1. SF6 on the bare p(2×2)-reconstructed Si(100) surface with buckled dimers, 0.85 intact molecules per nm²: r2SCAN+rVV10 (remark: at best metastable, as a reacted form is lower in r2SCAN+rVV10) min. nonbonded d(F···Si), F in adsorbate, Si in surface 3.21 angstrom, maximum adsorption-induced S–F bond length change 0.007 angstrom